With r2SCAN meta-GGA, we obtain for GdBiCo2O6 (Pmc21) a calculated density of 8.95 g cm⁻³, an energy above the lowest-energy combination of other phases of 47 meV/atom and a crystal binding energy relative to isolated atoms of 5.16 eV/atom.
With GGA-PBE, we obtain for LaGaN2 (P21/c) a calculated density of 6.31 g cm⁻³, an energy above the lowest-energy combination of other phases of 62 meV/atom and a crystal binding energy relative to isolated atoms of 5.17 eV/atom.